{"compound": "rhombohedral Al7P6As", "space_group": "R3m", "method": "GGA-PBEsol", "formation energy per atom [eV atom⁻¹]": -0.55}
{"compound": "orthorhombic NaNiSiO4", "space_group": "P212121", "method": "PBE+U", "formation energy per atom [eV atom⁻¹]": -2.13}
{"compound": "orthorhombic Au4PbSnP4", "space_group": "Amm2", "method": "GGA-PBEsol", "remark": "doubtful: it includes the strain energy of another functional's geometry", "formation energy per atom [eV atom⁻¹]": -0.14}
{"compound": "monoclinic BeCd4Zn3O8", "space_group": "Pm", "method": "LDA", "formation energy per atom [eV atom⁻¹]": -1.51}
{"compound": "ZrVP2Cl2", "system": "sheet", "method": "AM05", "remark": "doubtful: it includes the strain energy of another functional's geometry", "formation energy per atom [eV atom⁻¹]": -0.81}
{"compound": "monoclinic LaLuF6", "space_group": "P2/m", "method": "PET-MAD-S 1.6 (machine-learned potential)", "formation energy per atom [eV atom⁻¹]": -4.36}
{"compound": "hexagonal Ni6GeSi2", "space_group": "P-62m", "method": "SevenNet-0 (machine-learned potential)", "formation energy per atom [eV atom⁻¹]": -0.45}
{"compound": "orthorhombic ZrSiGe2", "space_group": "Amm2", "method": "PET-OMat-S (machine-learned potential)", "formation energy per atom [eV atom⁻¹]": -0.09}
{"compound": "orthorhombic Mg2CrWO8", "space_group": "Amm2", "method": "GGA-PBEsol", "formation energy per atom [eV atom⁻¹]": -2.31}
{"compound": "NaLiBr2", "space_group": "P4/mmm", "method": "PET-MAD-S 1.6 (machine-learned potential)", "formation energy per atom [eV atom⁻¹]": -1.85}
{"compound": "orthorhombic ordered In0.5Al0.5N", "space_group": "Pmc21", "method": "LDA", "formation energy per atom [eV atom⁻¹]": -1.10}
{"compound": "HfWSi", "space_group": "P3m1", "method": "GGA-PBEsol", "formation energy per atom [eV atom⁻¹]": 0.01}
{"compound": "trigonal SnGe4C", "space_group": "P3m1", "method": "rSCAN", "remark": "doubtful: it includes the strain energy of another functional's geometry", "formation energy per atom [eV atom⁻¹]": 0.55}
{"compound": "orthorhombic TiMoIrAg", "space_group": "Pmm2", "method": "GGA-PBE", "remark": "doubtful: it includes the strain energy of another functional's geometry", "formation energy per atom [eV atom⁻¹]": -0.02}
{"compound": "trigonal ordered Ga0.5Sc0.5BN2", "space_group": "P3m1", "method": "rev-vdW-DF2", "formation energy per atom [eV atom⁻¹]": -0.33}
{"compound": "Au2MnSnS4", "space_group": "I-42m", "method": "GGA-PBE", "remark": "doubtful: it includes the strain energy of another functional's geometry", "formation energy per atom [eV atom⁻¹]": -0.19}
{"compound": "monoclinic K2Hg3Pb2S8", "space_group": "C2", "method": "r2SCAN+D3(BJ)", "formation energy per atom [eV atom⁻¹]": -0.54}
{"compound": "WTaSeTe3", "space_group": "Pm", "method": "PET-OMAD-S (machine-learned potential)", "remark": "doubtful: it includes the strain energy of another functional's geometry", "formation energy per atom [eV atom⁻¹]": -0.29}
{"compound": "cubic SiGa", "space_group": "F-43m", "method": "PET-OMat-S (machine-learned potential)", "formation energy per atom [eV atom⁻¹]": 0.32}
{"compound": "hexagonal ordered Ga0.25Sc0.75N", "space_group": "P-6m2", "method": "vdW-DF-cx", "formation energy per atom [eV atom⁻¹]": -1.79}
{"compound": "tetragonal Ba2HfMnO6", "space_group": "P4/mmm", "method": "BLYP", "remark": "not the ground state; doubtful: it includes the strain energy of another functional's geometry", "formation energy per atom [eV atom⁻¹]": -2.99}
{"compound": "HfNbO4", "space_group": "Cmmm", "method": "LAK", "remark": "doubtful: it includes the strain energy of another functional's geometry", "formation energy per atom [eV atom⁻¹]": -3.33}
{"compound": "hexagonal ordered In0.5Ga0.5S", "space_group": "P-6m2", "method": "PBE+D3(BJ)", "formation energy per atom [eV atom⁻¹]": -0.64}
{"compound": "6H-SiC", "space_group": "P63mc", "method": "PET-OMat-S (machine-learned potential)", "formation energy per atom [eV atom⁻¹]": -0.26, "measured": "formation enthalpy -65.2 kJ/mol (6H, 298 K)"}
{"compound": "rhombohedral Na2GeWSe6", "space_group": "R3", "method": "PET-OMat-S (machine-learned potential)", "formation energy per atom [eV atom⁻¹]": -0.45}
{"compound": "Ti8N5", "space_group": "P-4m2", "method": "PET-OMat-S (machine-learned potential)", "formation energy per atom [eV atom⁻¹]": -1.47}
{"compound": "orthorhombic WHfO4", "space_group": "Cmmm", "method": "revPBE", "formation energy per atom [eV atom⁻¹]": -2.44}
{"compound": "Ga3PAs2", "space_group": "Cm", "system": "Cm order", "method": "r²SCAN", "formation energy per atom [eV atom⁻¹]": -0.47}
{"compound": "rhombohedral ordered Mg0.5Zn0.5SnO3", "space_group": "R3", "method": "GGA-PBEsol", "formation energy per atom [eV atom⁻¹]": -1.87}
{"compound": "hexagonal PdNi3In2", "space_group": "P-6m2", "method": "MACE-MPA-0 (machine-learned potential)", "formation energy per atom [eV atom⁻¹]": -0.11}
{"compound": "rhombohedral ordered Sc0.75Al0.25N", "space_group": "R-3m", "method": "PET-MAD-S 1.6 (machine-learned potential)", "formation energy per atom [eV atom⁻¹]": -2.00}
{"compound": "BaPd2Sb2", "space_group": "P4/mmm", "method": "GGA-PBEsol", "formation energy per atom [eV atom⁻¹]": -0.70}